Calculated properties

We ran r2SCAN+D3(BJ) on LuOBr in Pmmn (on the lattice of ScOBr) and found that its hole effective mass (harmonic mean over directions) is 0.717 m0. When Cu2 Hg1 Pb1 S3 Se1 in P1 (P1 ordering, 67% unlike pairs) is calculated with PET-OMAD-S (machine-learned potential), the ΔE relative to the Cm configuration is -7.372 meV per atom. When Rb2NaNbO4 in I-42m is calculated with SevenNet-0+D3(BJ) (machine-learned potential), the elastic stiffness constant C11 is 39.44 GPa, the elastic stiffness constant C12 is 29.76 GPa, the elastic stiffness constant C13 is 29.11 GPa, the elastic stiffness constant C33 is 75.06 GPa and the elastic stiffness constant C44 is -3.43 GPa. When LaAg4Al2 in I4/mmm is calculated with GGA-PBEsol, the theoretical band-gap energy is 0.00 eV.